At the PBEsol level, nickel incorporated on the rhodium sublattice (Ni_Rh) in Al4 Rh1 Ru3 (#229) (1 in 4) shows a substitution energy of 0.7 eV.

At the PBE level, Al3In2GaN6 (P1) shows an average ε_∞ of 5.818 and a long-wavelength index of refraction (isotropic average) of 2.412.

According to r²SCAN+rVV10, In1 O3 Sc1 (#148) has a C13 of 123.5 GPa, a C33 of 248.6 GPa, a C44 of 78.83 GPa, a Poisson's ratio (Hill) of 0.317, an isotropic aggregate V_P of 7.149 km s⁻¹ and a S-wave velocity of the polycrystalline material of 3.700 km s⁻¹.

At the LDA level, Hf2Se3Te (P-3m1) shows a mean density of states in a window of roughly ±0.4 eV centred on E_F of 0.199 states/eV per atom.

At the PBEsol level, Nb4 P4 S3 Se1 (#5) (remark: doubtful: the average over energy may be far from the value at the Fermi level itself, and can even change the other way) shows a mean density of states in a window of roughly ±0.4 eV centred on E_F of 0.514 states/eV per atom.

At the HSE06 level, a sheet of HfS2 shows a VBM depth below vacuum of 7.0 eV.

According to LDA, VW3 (Cmmm) (remark: doubtful: it includes the strain energy of another functional's geometry) has a formation energy per atom of 0.0 eV/atom.

According to LDA, phosphorus incorporated on the tellurium sublattice (P_Te) in Se3 Te1 W2 (#156) (11.1% P) (remark: doubtful) has a M_tot per cell of 0.001 Bohr magnetons and a largest local magnetic moment (spin contribution) of 0.000 Bohr magnetons.